Simulation summary

Crystal & Symmetry & Case & Theory & Remark & Result \\
\hline
TiSiO4 & Cmmm & +1.5% biaxial strain in the (010) plane & PBE & - & V/N 9.6 Å³ per atom \\
SnGeSi & Cm & +0.8% biaxial strain in the (100) plane & GFN1-xTB (tight binding) & - & E$_{strain}$ 0.874 meV/atom; mean in-plane normal stress in the tension-positive convention 0.708 GPa \\
monoclinic Ga$_3$AlO$_6$ & Cm & +1.5% (001) biaxial strain & PET-OMat-S (machine-learned potential) & - & V/N 10.8 Å³ per atom \\
orthorhombic Ti$_2$SiGeO$_8$ & Immm & +1% (001) biaxial strain & HSE06 & - & computed energy band gap 2.77 eV \\
tetragonal AuTlSe$_2$ & I-4m2 & +1% (001) biaxial strain & optB88-vdW & - & computed energy band gap 0.00 eV \\
tetragonal Tb$_2$BiO$_2$ & I4/mmm & -3% (100) biaxial strain & PBE & - & density of states N(E) averaged over approximately E$_F$ ± 0.2 eV 1.749 states/eV per atom; spin polarization near E$_F$ -92.52 %; highest spin moment of any atom 5.770 Bohr magnetons; mean in-plane normal stress in the tension-positive convention -2.926 GPa \\
trigonal YScGaN$_3$ & P3m1 & -3.6% (0001) biaxial strain & PBEsol & - & low-frequency dielectric constant 44.8 \\
tetragonal RuNiGeSi & P4mm & - & PBE & doubtful: it includes the strain energy of another functional's geometry & ΔH$_f$ -0.27 eV atom⁻¹ \\
TaNb2VO10 & Pm & - & PBEsol & - & minimum first-shell distance around V 1.603 Å; longest V bond length in the first coordination shell 2.034 Å \\
cubic Ba$_4$HfSn$_3$O$_{12}$ & Im-3m & - & SevenNet-0 (machine-learned potential) & - & longitudinal wave speed c$_L$ in a polycrystal 5.967 km s⁻¹; transverse acoustic velocity v$_T$ in polycrystalline form 3.442 km s⁻¹; Debye temperature from elastic wave velocities 464.3 K \\
rhombohedral Mg$_4$MnO$_5$ & R-3m & - & PBEsol+U & - & highest spin moment of any atom 4.642 Bohr magnetons \\
orthorhombic Fe$_3$C & Pnma & +1.5% (100) biaxial strain & PBEsol & - & longest Fe bond length in the first coordination shell 1.969 Å \\
triclinic La$_3$GeI$_5$ & P-1 & - & PET-OMAD-S (machine-learned potential) & - & G$_H$ 5.20 GPa; E$_{Hill}$ 13.94 GPa; VRH Poisson's ratio 0.339; longitudinal wave speed c$_L$ in a polycrystal 1.998 km s⁻¹; transverse acoustic velocity v$_T$ in polycrystalline form 0.987 km s⁻¹; Debye temperature from elastic wave velocities 97.44 K \\
HfZr3O8 & I-42m & +1.5% uniaxial strain along [001] & PBEsol & - & m$_e$* 0.84 m_e \\
CsNaNiO2 & C2/m & - & r2SCAN & - & highest spin moment of any atom 1.380 Bohr magnetons \\
hexagonal AuCd & P6$_3$/mmc & - & PET-OMat-S (machine-learned potential) & without LO-TO splitting & highest-frequency Γ mode without LO–TO splitting 155 cm⁻¹ \\
orthorhombic PbSiGe$_2$ & Ima2 & Ima2-ordered & PBE & - & computed energy band gap 0.00 eV \\
rhombohedral Ga$_3$AlP$_4$ & R3m & external pressure of 4.5 GPa & PBE & - & directional harmonic mean hole mass ⟨1/m$_h$*⟩⁻¹ 0.277 m_e \\
trigonal MnFeNi & P3m1 & [0001], [1-100] shear strain component = +5.4% & r2SCAN & - & density of states N(E) averaged over approximately E$_F$ ± 0.2 eV 1.179 states/eV per atom; average electron speed at the Fermi level 2.959 10⁵ m/s; E$_{strain}$ 11.27 meV/atom; shearing stress (τ) 6.611 GPa \\
Nb$_2$SnMoS$_8$ & - & two-dimensional (2D) nanosheet, uniaxially strained by +3.2% along a shortest lattice vector, transverse dimensions unchanged & PBE & - & ⟨d$_{NN}$⟩ 2.471 Å; thickness t measured between outermost atomic centres 3.156 Å; minimum first-shell distance around Mo 2.421 Å; longest Mo bond length in the first coordination shell 2.493 Å \\
orthorhombic Sc$_2$Pt$_3$Si$_2$ & Pbam & +2.25% (010) biaxial strain & PBE & - & density of states N(E) averaged over approximately E$_F$ ± 0.4 eV 0.281 states/eV per atom; E$_{strain}$ 14.72 meV/atom; mean in-plane normal stress in the tension-positive convention 6.088 GPa \\
monoclinic ZnSiN$_2$ & P2$_1$/c & - & PET-MAD-S 1.6 (machine-learned potential) & - & Debye temperature from elastic wave velocities 667.6 K \\
hexagonal InAlGe & P6$_3$/mmc & - & PBE & doubtful & density of states N(E) averaged over approximately E$_F$ ± 0.2 eV 0.413 states/eV per atom \\
tetragonal SnGeSeTe & P4/mmm & - & PBEsol & without LO-TO splitting & highest-frequency Γ mode without LO–TO splitting 117 cm⁻¹ \\
monoclinic In$_4$PAs$_3$ & Cm & - & HSE06 & - & computed direct band gap 0.634 eV \\
monoclinic Na$_2$CuF$_4$ & P2$_1$/c & biaxially strained by +1.5% in the (100) plane, cell otherwise fixed & PBEsol & - & ⟨d$_{NN}$⟩ 2.025 Å; minimum first-shell distance around F 1.909 Å; longest F bond length in the first coordination shell 1.926 Å \\
tetragonal Li$_2$VSe$_2$ & P-4m2 & - & MACE-MPA-0 (machine-learned potential) & without LO-TO splitting & highest-frequency Γ mode without LO–TO splitting 336 cm⁻¹ \\
monoclinic MgCd$_2$Cu$_2$HgO$_6$ & Cm & - & PBEsol & - & total magnetic moment per atom 0.15 μB per atom \\
tetragonal HfSiGe$_2$ & P-4m2 & - & SCAN & - & density of states N(E) averaged over approximately E$_F$ ± 0.2 eV 0.328 states/eV per atom; average electron speed at the Fermi level 3.528 10⁵ m/s \\
tetragonal MgScS$_2$I & I-4m2 & +1.5% (001) biaxial strain & r2SCAN & - & lattice strain Δd/d$_0$ of the (001) planes -1.607 % \\
HfS$_2$ & - & two-dimensional (2D) nanosheet & WC+SOC & - & directional harmonic mean hole mass ⟨1/m$_h$*⟩⁻¹ 0.234 m_e \\
monoclinic CsSrCl$_3$ & Cm & -1.5% axial strain in the [100] direction & PBE0@PBE & - & computed energy band gap 7.19 eV \\